## Pt at the Σ11 (113)[1-10] symmetric tilt grain boundary in fcc Cu, one solute atom per 0.85 nm²
RPBE results
remark: the same calculation in r2SCAN missed its lab check
segregation energy at the most stable site, relative to a substitutional site in bulk Cu (negative = favorable segregation): -0.09 eV